When MnRh₂TeO₈ (P2/m) is calculated with r2SCAN+U, the computed band gap with spin-orbit coupling is 0.00 eV.
We ran r2SCAN on TbRu2Ge2 (I4/mmm) and found that its interband ε2 (3 eV) is 9.3 and its interband ε2 (5 eV) is 8.2.
When Y₄Sc₂C₃S₃ (C2/c) is calculated with r2SCAN, the field gradient Vzz (Sc) is 1.11 ×10²¹ V/m², the field gradient's asymmetry (Sc) is 0.27, the quadrupole coupling size (Sc) is 5.91 MHz and the highest NQR line (Sc) is 1.26 MHz.
When C₁₀H₁₀N₄ (P1̄) is calculated with r2SCAN+rVV10, the gap slope with pressure is -98.1 meV/GPa, the computed gap slope with log volume is 1.24 eV, the computed least direct gap slope with log volume is 1.12 eV and the hydrostatic bulk modulus is 12.6 GPa.